{"formula": "silver orthoarsenate (Ag3AsO4)", "sg": "#218", "xc": "SevenNet-0 (machine-learned potential)", "enthalpy of formation [eV per atom]": -0.66, "experiment": "formation enthalpy -634 kJ/mol (cubic, 298 K)"}